formula & symmetry & theory & result \\
\hline
Y$_6$NiSb$_2$ & P-62m & r²SCAN+rVV10 & magnetisation 0.21 T; spin polarisation at Fermi level 30 % \\
Sr$_2$MnScSe$_5$ & Cmc2$_1$ & r²SCAN+rVV10 & magnetisation 0.20 T; spin polarisation at Fermi level 100 % \\
FePtAl & Cmcm & r2SCAN & magnetisation 0.82 T; spin polarisation at Fermi level -40 % \\
NiIr2 & Pnma & r2SCAN & magnetisation 0.33 T; spin polarisation at Fermi level -2 % \\
Ti$_5$O$_8$ & P1 & r²SCAN+U & magnetisation 0.22 T \\
Hf$_2$VMn$_3$ & R-3m & r2SCAN & magnetisation 0.46 T; spin polarisation at Fermi level -31 % \\
BaGdZn3GaO7 & P63mc & r2SCAN & magnetisation 0.45 T \\
Mg$_3$Rh$_{13}$ & Amm2 & r2SCAN & magnetisation 0.23 T; spin polarisation at Fermi level 0.0 % \\